DFT results

DFT (r2SCAN) gives monoclinic (P21/c) ZrO2 where Y occupies 3.12% of the cation sites and H occupies 1.56% of the anion sites (zero pressure, one Zr31YO63H SQS) a tr(ε^S)/3 (static, relative) of 19.8, a lowest principal clamped static permittivity ε^S of 16.4, a middle principal static relative permittivity at fixed strain of 20.7 and a maximum principal static dielectric constant, strain-clamped of 22.2.
DFT (LDA) predicts that tetragonal (P42/nmc) Hf0.75Zr0.25O2 with Ge on 3.12% of the cation sites (stress-free, one quasi-random Hf23Zr8GeO64 cell) (remark: the same calculation in r2SCAN+rVV10 missed its lab check; functionals disagree widely) has a tr(ε^S)/3 (static, relative) of 42.0, a lowest principal clamped static permittivity ε^S of 20.1, a middle principal static relative permittivity at fixed strain of 52.0 and a maximum principal static dielectric constant, strain-clamped of 54.0.
DFT (r2SCAN) predicts that Mg+Nb co-substituted HfO2 with the tetragonal P42/nmc structure (cation-site fractions: 6.25% Mg, 12.5% Nb) (zero pressure, one Hf26Nb4Mg2O64 SQS) (remark: the same calculation in r2SCAN+rVV10 missed its lab check; the tetragonal cell is distorted, and is tetragonal only on average; the cell is held, and may deform if free) has a tr(ε^S)/3 (static, relative) of 44.4, a lowest principal clamped static permittivity ε^S of 18.5, a middle principal static relative permittivity at fixed strain of 52.6 and a maximum principal static dielectric constant, strain-clamped of 62.1.
hybrid DFT (HSE06) predicts that Hf0.5Zr0.5O2 (polar orthorhombic, No. 29) doped with Ca and W on 3.12% and 3.12% of the cation sites respectively (zero pressure, one Hf15Zr15CaWO64 SQS) has a tr(ε^S)/3 (static, relative) of 23.8, a clamped static relative permittivity along a (long axis) of 20.3, an ε22(0), electronic plus ionic, at fixed strain of 25.6 and a static dielectric constant along the polar c axis at fixed strain of 25.3.
DFT (r2SCAN) gives dual cation-doped m-HfO2 (P21/c) with La on 12.5% and Si on 6.25% of cation sites and charge-compensating vacancies on 3.12% of O sites (zero pressure, one Hf26La4Si2O62 SQS) (remark: a more distorted form of the stress-free monoclinic phase is lower) a tr(ε^S)/3 (static, relative) of 18.0, a lowest principal clamped static permittivity ε^S of 16.1, a middle principal static relative permittivity at fixed strain of 17.6 and a maximum principal static dielectric constant, strain-clamped of 20.4.
hybrid DFT (HSE06) predicts that polar orthorhombic (Pca21) HfO2 with N on 3.12% of the anion sites and H on 3.12% of the anion sites (stress-free, Hf32O60N2H2 cell) has a tr(ε^S)/3 (static, relative) of 20.5, a clamped static relative permittivity along a (long axis) of 18.4, an ε22(0), electronic plus ionic, at fixed strain of 21.4 and a static dielectric constant along the polar c axis at fixed strain of 21.7.
hybrid DFT (HSE06) gives polar orthorhombic (Pca21) Hf0.5Zr0.5O2 with Al on 6.25% of the cation sites and P on 6.25% of the cation sites (stress-free, one quasi-random Hf14Zr14Al2P2O64 cell) a tr(ε^S)/3 (static, relative) of 24.1, a clamped static relative permittivity along a (long axis) of 19.7, an ε22(0), electronic plus ionic, at fixed strain of 24.0 and a static dielectric constant along the polar c axis at fixed strain of 28.5.
DFT (LDA) gives HfO2 (polar orthorhombic, No. 29) doped with Sr and Mo on 3.12% and 3.12% of the cation sites respectively (zero pressure, one Hf30SrMoO64 SQS) a tr(ε^S)/3 (static, relative) of 22.5, a clamped static relative permittivity along a (long axis) of 20.4, an ε22(0), electronic plus ionic, at fixed strain of 24.7 and a static dielectric constant along the polar c axis at fixed strain of 22.5.